Computed values

With RPBE, we obtain for the (0001) twin boundary in WC-type TaN (pulled along its normal at 0 K with the lateral lattice held, 16-site bicrystal 2.9 Å across at its narrowest with boundaries 11 Å apart) (remark: not checked against measurements) a Δσ<sub>ITS</sub> relative to the perfect crystal pulled along the same direction in its primitive cell of -26.3 %.